Calculated properties

formula & system & functional & remark & result \\
\hline
Co(0001), with a full layer of H in fcc hollows & reaction SiMe3(NMe2) → C5H14NSi* + H* (by C-H scission; SiMe3(NMe2) = (dimethylamino)trimethylsilane), 0.84 nm² cell & optB88-vdW//r²SCAN+rVV10 & not checked against measurements; its electronic state is in doubt & energy of the adsorbed products relative to the separated reactants, with surface annealing 0.89 eV \\
elementary step H$_{2}$(ads) + Cl(ads) → HCl(ads) + H(ads) on Mo(321) & - & optB88-vdW//rev-vdW-DF2 & not checked against measurements & reaction energy relative to isolated adsorbed species, without coadsorbate interactions 1.71 eV \\
Langmuir–Hinshelwood step WOF$_{4}$* + AlH$_{2}$* → WOF$_{3}$* + AlH$_{2}$F* on W(110) & - & rev-vdW-DF2 & this method puts whole depositions too far uphill & reaction energy relative to isolated adsorbed species, without coadsorbate interactions -1.76 eV \\
SiCHCH$_{2}$* → CH$_{2}$CH* + Si* on Cu(111) & - & optB88-vdW//rev-vdW-DF2 & not checked against measurements & reaction energy relative to isolated adsorbed species, without coadsorbate interactions 0.95 eV \\